Calculated properties

[PBEsol on HSE06 geometries] wurtzite GaN in P63mc, F on N's site next to Mn on Ga's site, charge -1, spin 5/2, about C1 symmetry, nucleus: Ga with 4 N at 1.92 to 1.95 Å, 3.24 Å from the atom with the most spin (remark: the isotropic part lacks core polarization): ⁶⁹Ga isotropic hyperfine coupling = 14.1 MHz, axial hyperfine coupling constant b of ⁶⁹Ga (with A∥ = a + 2b) = 0.77 MHz